Computed values

Crystal, Space group, Case, Functional, Remark, Surface energy σ [J m⁻²]
C11b NbSi2, I4/mmm, "(100) surface, 4.9 Å film", DFT (PBE), -, 2.21
CuGaAsCl, Cc, "(010) surface, 11.8 Å film", DFT (PBE), -, 0.18
magnesium metasilicate, #12, "(001) slab, d_slab = 11.1 Å", r2SCAN meta-GGA, -, 1.70
AgCo, #166, "(11-20) slab, d_slab = 6.7 Å", DFT (PBE), doubtful: it includes the strain energy of another functional's geometry, 1.31
GePb3C3Sn, #156, "(11-20) slab, d_slab = 3.9 Å", PET-OMAD-S (machine-learned potential), -, 0.76
In5P3Bi2, #119, "(100) slab, d_slab = 4.4 Å", DFT (PBEsol), -, 0.39
Al4GaP3As2, #44, "(100) slab, d_slab = 7.9 Å", PET-MAD-S 1.6 (machine-learned potential), -, 0.89
NbTaP2, #44, "(100) slab, d_slab = 6.7 Å", DFT (PBE), -, 2.61
Ru2NbTi, #123, "(110) slab, d_slab = 8.6 Å", DFT (PBE), doubtful: it includes the strain energy of another functional's geometry, 2.31
ZnCd2S3, #5, "(100) slab, d_slab = 6.0 Å", DFT (PBE), doubtful: it includes the strain energy of another functional's geometry, 0.46
Nb3Ta, #225, "(110) slab, d_slab = 9.3 Å", MACE-MPA-0 (machine-learned potential), -, 2.07
NbTaP4, #8, "(010) slab, d_slab = 8.2 Å", PET-OMat-S (machine-learned potential), -, 1.69